DFT results

orthorhombic TiSi2 (Fddd, No. 70), Co randomly substituted for Ti, 2.9 defects per 100 lattice sites, i.e. 9% of the Ti sublattice by DFT-PBEsol → root-mean-square displacement of the atoms from their lattice sites 0.04 Å, largest principal strain against the perfect crystal at equal volume (in any cell, uncertain by up to 2 points) 0.4 %
cubic AlNi (Pm-3m, No. 221), V randomly substituted for Al, 6% of Al sites or 2.8 defects per 100 total sites, initial magnetic moments parallel by DFT-PBEsol → root-mean-square displacement of the atoms from their lattice sites 0.02 Å, largest principal strain against the perfect crystal at equal volume (in any cell, uncertain by up to 2 points) 0.3 %
tetragonal Al2Cu (I4/mcm, No. 140), Cl randomly substituted for Al, 11.9 defects per 100 lattice sites, i.e. 18% of the Al sublattice by DFT-PBEsol (remark: the lattice partly rebuilt itself on relaxing; a cell changed shape, which a film might not allow) → root-mean-square displacement of the atoms from their lattice sites 0.70 Å, largest principal strain against the perfect crystal at equal volume (in any cell, uncertain by up to 2 points) 3.6 %
cubic ScAl3 (Pm-3m, No. 221), In randomly substituted for Al, 5.8 defects per 100 lattice sites, i.e. 8% of the Al sublattice by DFT-PBEsol → root-mean-square displacement of the atoms from their lattice sites 0.05 Å, largest principal strain against the perfect crystal at equal volume (in any cell, uncertain by up to 2 points) 0.1 %